1. HfZrS3Te in Cm, +1.5% biaxial strain in the (100) plane: HSE06+D3(BJ) computed band gap 0.5 eV
2. KSrP in F-43m: DD-RSH-CAM computed band gap 2.2 eV
3. GeS2 (germanium disulphide) in P4_2/nmc, shear strain of +3.6% between the [100] and [001] directions: r2SCAN+rVV10 computed band gap 1.5 eV; vs observed: unstrained GeS2 (amorphous): optical gap = 3.2 eV (298 K, approximate)
4. ordered BeTe0.75Se0.25 in Amm2, (010) plane strained biaxially by +2%: AM05 computed band gap 1.7 eV
5. PbHg2ZnTe3S in Pmm2: HSE06 computed band gap 1.0 eV
6. HgSnSe2 in P4/mmm: rVV10 computed band gap 0.0 eV
7. ScAlCO in P6_3mc, +0.8% strain applied along the [1-100] axis: LDA computed band gap 1.1 eV
8. Ca2Ge2PAs3 in C2: HSE06 computed band gap 1.2 eV
9. Al3P2N in P-4m2: HSE06 computed band gap 2.2 eV
10. MgSc2SiO6 in R3: GW (G0W0 from HSE06) computed band gap 7.9 eV
11. SnPb2SSeTe in Amm2: HSE06 computed band gap 0.4 eV
12. diamond (carbon), -1.5% axial strain along [110] at fixed cross-section: DD-RSH-CAM computed band gap 5.6 eV; vs observed: unstrained C (diamond, Fd-3m): band gap = 5.4 eV (300 K)
13. Cs2SnHgBr6 in R-3: r2SCAN computed band gap 0.3 eV
14. Rb2CsNbO4 in I-42m: HSE06 computed band gap 4.8 eV
15. ordered Ga0.5Al0.5N in R3m, +1% strain applied along the [11-20] axis: DD-r2SCANH computed band gap 4.5 eV
16. Cd2ZnSeTe2 in Cmc2_1: HISS computed band gap 2.1 eV